DFT results

Q: What does DFT (PBEsol) give for ordered Sb-for-Si substitution (1 per 16 Si sites) in silicon [Fd-3m] (cell formula Si15Sb, SG F-43m, charge 0)?
A: The lattice constant a_avg expressed for the parent unit cell is 5.488 Å.

Q: What does DFT (r2SCAN) give for ordered Si-for-As substitution (1 per 8 As sites) in gallium arsenide [F-43m] (cell formula Ga8As7Si, SG F-43m, charge 0)?
A: The lattice constant a_avg expressed for the parent unit cell is 5.662 Å and the solute-induced change in volume ΔV per atom of silicon, referenced to the pure matrix is -1.6 Å^3.